First-principles data

## HfO2/SiO2 on Si(001), Si atom (bonded to 1 O at 1.66 Å, 1 S at 2.13 Å and 2 Si at 2.29 to 2.31 Å; bonded to the added S; 0.8 Å into the Si from the Si/SiO2 interface at the channel's upper face) at a Si dangling bond (backed by two Si and one O) with added SH (charge 0; at the Si/SiO2 interface at the channel's upper face) in a stack
PBEsol ΔSCF on HSE06 geometries results
remark: atoms' shifts narrowly missed their lab check; one small model of the interface; the frozen core made Si's shifts 12% too large in test molecules
Si 2p core-level shift relative to the mean binding energy inside defect-free Si: 1.12 eV
initial-state Si 2p CLS vs. the mean line of the defect-free Si interior: 0.64 eV
screening contribution to the Si 2p binding-energy shift with respect to the average inside the silicon without the defect: 0.48 eV

## intermediate in the aqueous cleavage of the Si-H bond of SiF3-H by acid hydrolysis with H3O⁺, 3 further explicit waters, etchant at 1 mol/L, associative path; at this point: adduct
ωB97M-V/SMD//B3LYP-D4 results
Wiberg bond order between the central Si and the leaving H: 0.80
intrinsic atomic orbital (IAO) charge on the Si center: 1.74 e
IAO atomic charge on the departing H atom: -0.27 e

## SiBr₂I₂ on the Mo/Si-terminated (110) surface of tetragonal MoSi₂
rev-vdW-DF2 results
remark: this method missed its lab check
binding energy to the surface (negative if bound): -2.98 eV
reaction energy of formation from gaseous HBr, SiH₄, HI and H₂: -5.80 eV

## OCHC(C)CHO(a) → CHC(C)CHO(a) + O(a) on the Ir(100) facet
r²SCAN+rVV10//rev-vdW-DF2 results
remark: not checked against measurements
energy of reaction with all species adsorbed separately: 0.64 eV

## bare monoclinic HfO2(001), surface Hf atom (bonded to 6 O, and to Cl of the adsorbate; 1.1 Å below the adsorbate-free surface's top heavy atom) beside intact adsorbed ZrCl4, coverage 0.95 per nm²
HSE06 ΔSCF on r²SCAN+rVV10 geometries results
remark: its lab check passed, but had no case like this; the surface is metastable, as it has a lower form; partly dissociated, with a bond stretched by over 18%; its calibration, in a metal, may not carry over; a bond of the surface opens; less sure for a transition metal in a compound
Hf 4f7/2 BE (vs. E_vac of the adsorbate-free surface, one-point calibration to experiment): 22.27 eV

## InGaZnO₄ (amorphous, quench rate = 3 K/ps), In atom (bonded to 6 O; to 7 O without the defect; 2.69 Å from the defect) at an O vacancy (charge +2; the missing O was bonded to 2 In and 1 Ga; nearest metals In at 2.0 Å, Ga at 2.1 Å, Ga at 2.5 Å, In at 2.7 Å and Ga at 3.3 Å)
HSE06 on r²SCAN geometries results
remark: such values missed their lab check, which had only other elements; a learned potential made the glass
quadrupole coupling constant C_Q of ¹¹⁵In: -212 MHz

## Mo₂C in Pbcn, Agᵢ migration, axes a < c < b
r²SCAN results
net Bader charge of the Ag atom in the transition state: -0.24 e
transition-state silver magnetic moment: 0 μ_B
saddle-point relaxation volume: 18.8 Å^3
minimum Ag-Mo distance at the transition state: 2.36 angstrom
minimum Ag-C distance at the transition state: 2.68 angstrom

## amorphous In-Ga oxide (In:Ga = 1:5), Ga atom (bonded to 6 O; to 5 O without the defect; 3.93 Å from the defect) at an O vacancy holding one H (charge +1; as H on metal; the missing O was bonded to 4 Ga; nearest metals Ga at 1.9 Å, Ga at 2.2 Å, Ga at 2.3 Å, Ga at 2.5 Å and Ga at 3.3 Å)
r²SCAN results
remark: not checked against measurements; a learned potential made the glass; without the cell's charged background, about 0.2 eV higher per unit of positive charge; with the core hole its sign may differ
initial-state chemical shift of the Ga 1s binding energy from its mean in the defect-free film: -0.35 eV
Ga 1s BE shift (initial state only, same atom, defective minus pristine): -0.23 eV

## amorphous Ga-Zn oxide (Ga:Zn = 2:1), Ga atom (bonded to 4 O at 1.84 to 1.90 Å), defect-free, quenched sample 8
HSE06 on r²SCAN geometries results
remark: such values missed their lab check; a learned potential made the glass
NQCC C_Q for Ga-71: 20.0 MHz

## amorphous In-Ga oxide (In:Ga = 1:2), O atom (bonded to 3 In; 3.49 Å from the defect) at interstitial H (charge -1; as H on metal; nearest metals In at 1.8 Å, In at 1.9 Å, Ga at 2.6 Å, Ga at 3.0 Å and Ga at 3.1 Å)
r²SCAN results
remark: not checked against measurements; a learned potential made the glass; usually not the lowest form at this charge; includes a lasting rearrangement of the glass; without the cell's charged background, about 0.2 eV higher per unit of positive charge; with the core hole its sign may differ
initial-state chemical shift of the O 1s binding energy from its mean in the defect-free film: -0.47 eV
O 1s BE shift (initial state only, same atom, defective minus pristine): 0.06 eV

## SiC in P63mc, interstitial Ni at the C core of the Frank partial of vacancy type, 4H polytype, Burgers vector 1/4[0001], line along ⟨11-20⟩, fault plane (0001), lowest core structure found, one defect per 12.3 Å of line
r²SCAN results
remark: this method missed its lab check in Si; the clean core has a lower form, which was corrected for; the core shifts or is rebuilt, so it depends on the defects' spacing
Eb to the dislocation (q = 0, Eb > 0 attractive): 3.91 eV
Eb to the dislocation (q = +1, Eb > 0 attractive): 4.83 eV

## hexagonal BN, complex formed by substitutional O on the N site and a B-on-N antisite, at the measured lattice, charge 0, spin 1/2, about C1 symmetry, nucleus: B with 1 N at 1.42 Å, 1 O at 1.53 Å and 1 B at 1.55 Å, 1.55 Å from the atom with the most spin
DD-PBE0 on HSE06 geometries results
isotropic component of the boron-11 hyperfine interaction: -9.71 MHz
dipolar hyperfine coupling T of ¹¹B (A∥ = a_iso + 2T): 9.91 MHz
e²qQ/h for ¹¹B: -4.62 MHz
local spin population from Voronoi analysis: 0.157 electrons